When a (10-10) slab of Co5Pd in P-3m1 (thickness t = 4.4 Å) is calculated with DFT (PBEsol), the electron work function is 4.76 eV.